Computed values

PuIn3 (Pm-3m), neutral In vacancy, 32-atom cell by BEEF-vdW => density of states within about 0.4 eV of the Fermi level 1.605 states/eV per atom, net spin moment of the cell 0.000 μB, largest spin moment on one atom 5.528 μB
SnFe2SrBa2O9 (#164) by HSE => density of states within about 0.4 eV of the Fermi level 0.061 states/eV per atom, spin polarisation near the Fermi level 86.71 %, highest zone-centre vibration of the computed cell 739.3 cm⁻¹, largest spin moment on one atom 3.703 μB
Cu2GeS3 (#44), Se-on-S substitution (next to 3 Cu and 1 Ge), sublattice concentration 1/15 by r2SCAN+SOC => density of states within about 0.4 eV of the Fermi level 0.121 states/eV per atom
AuCu5Zn2 (Pbam), neutral Cu vacancy (site 2 of 3), 32-atom cell by BLYP => density of states within about 0.4 eV of the Fermi level 0.278 states/eV per atom
Al2NiO4 (#141), Pd-on-Al substitution, sublattice concentration 1/8 by HSE (remark: doubtful: the cell isn't fully relaxed) => density of states within about 0.4 eV of the Fermi level 0.000 states/eV per atom, net spin moment of the cell 7 μB, largest spin moment on one atom 1.728 μB
MgScPd6 (P4/mmm), neutral Sc-on-Mg antisite, 32-atom cell by HSE => density of states within about 0.4 eV of the Fermi level 0.536 states/eV per atom
Cu2Au4Sr3 (#12), Mn-on-Cu substitution, sublattice concentration 1/6 by HSE => density of states within about 0.4 eV of the Fermi level 0.346 states/eV per atom, spin polarisation near the Fermi level -2.12 %, net spin moment of the cell 4.673 μB, largest spin moment on one atom 4.563 μB
C11b PdTi2, Fe-on-Pd substitution, sublattice concentration 1/9 by r2SCAN+rVV10 => density of states within about 0.4 eV of the Fermi level 0.702 states/eV per atom